First-principles data

Compound  Space group  Case  Method  Remark  Largest spin moment on one atom [μB]  measured
BaLaCo2O6  P4/mmm  +1% biaxial strain in the (001) plane  DFT (PBEsol)  doubtful  1.711  -
CoF3  Pm-3m  -  r2SCAN meta-GGA  -  3.277  CoF3 (R-3c): ordered moment = 4.4 μB (for Co, 4.2 K)